Calculated properties

initially bare Cu(111), then modified (added I: 1.5 per nm²), recoil ejection of I from the surface, kick along the outward normal to the I atom, which has 3 I-Cu bonds to the surface and is outermost, 0.66 nm² cell at 0 K, one trajectory after a recoil of 3.231 eV by r2SCAN molecular dynamics => peak magnitude of the restoring force acting on the I recoil 1.57 eV/Å, upward displacement of the I atom at maximum force 0.88 Å, emission angle with respect to the normal at the moment the iodine escapes the surface 0 degrees, in-plane E_k of the I recoil as it escapes the surface 0.00 eV, total kinetic energy of the slab atoms at the moment the I comes clear 0.11 eV, greatest atomic displacement in the substrate at the instant the recoiling I escapes 0.20 Å